Simulation summary

formula & space group & case & functional & remark & CBM depth below vacuum [eV] \\
\hline
SiGeO4 & Cmmm & (010) surface, 6.1 Å film & DFT-PBEsol & - & 5.50 \\
orthorhombic GaAlNAs & Pmn21 & (110) facet, 12.6 Å thin film & DFT-r2SCAN & - & 5.11 \\
KBiSSe & R3m & (11-20) surface, 4.2 Å film & HSE12s & - & 2.08 \\
trigonal SrFeO6I & P312 & (11-20) facet, 7.8 Å thin film & BLYP & not the ground state & 5.29 \\
monoclinic In4S2Se3Te & Pm & two-dimensional crystal, layer number N = 1 & r2SCAN+D4 & doubtful & 5.56 \\
monoclinic Ba2PdPH & P21/m & (100) facet, 13.0 Å thin film & DFT (LDA) & - & 1.72 \\
LuScO3 & Pnma & (100) surface, 8.4 Å film & r2SCAN+rVV10 & - & 2.63 \\
monoclinic Mo4S5Se2Te & Pm & two-dimensional crystal, 3-layer & HISS & doubtful & 3.67 \\
triclinic zinc titanium oxide (ZnTiO3) & P-1 & (100) facet, 9.9 Å thin film & DFT-HSE06 & - & 2.47 \\
tetragonal beryllium mercury sulfide (BeHg3S4) & I-42m & (100) facet, 11.2 Å thin film & DFT-r2SCAN & - & 5.50 \\
orthorhombic Tl2Cu2GeTe4 & Fmm2 & (110) facet, 8.3 Å thin film & DFT-HSE06 & - & 4.02 \\
Zn4SSe2Te & R3m & (11-20) surface, 6.0 Å film & vdW-DF3-opt2 & - & 4.03 \\
hexagonal magnesium nitride (Mg3N2) & P63/mmc & (10-10) facet, 12.0 Å thin film & DFT-HSE06 & - & 2.65 \\
monoclinic GeAsSe & C2/m & two-dimensional crystal, 5-layer & rVV10 & - & 4.75 \\
orthorhombic ordered Mg0.5Cd0.5S & Pmmn & (010) facet, 13.2 Å thin film & DFT-HSE06 & - & 3.65 \\
monoclinic mercury tin sulfide (HgSnS) & P21/m & (010) facet, 6.0 Å thin film & rMS-RPBEl & doubtful & 3.81 \\
ordered GaTe0.5S0.5 & - & neutral S_Te center in a sheet, supercell of 32 atoms & DFT-PBEsol & doubtful & 4.27 \\
hexagonal Ca3STe2 & P63/mmc & (10-10) facet, 7.3 Å thin film & sX-LDA & doubtful: the cells may differ in a second way, such as a distortion that only some of them made, so their differences needn't come from the stated change & 3.50 \\
rhombohedral potassium thallium oxide (KTlO2) & R-3m & (11-20) facet, 5.2 Å thin film & DFT-HSE06 & - & 2.52 \\
rhombohedral SrGeF6 & R-3m & (11-20) facet, 7.1 Å thin film & DFT-r2SCAN & - & 2.97 \\
rutile MgF2 & P42/mnm & (110) facet, 9.8 Å thin film & DFT-r2SCAN & - & 2.37 \\
orthorhombic Mg2Zn3S4Se & Imm2 & (010) facet, 7.8 Å thin film & DFT-r2SCAN & - & 3.34 \\
tetragonal francium cadmium phosphide (FrCdP) & P4/nmm & (101) facet, 8.0 Å thin film & r2SCAN+rVV10 & - & 3.07 \\
ZrTiSe4 & - & sheet & HSEsol & - & 5.31 \\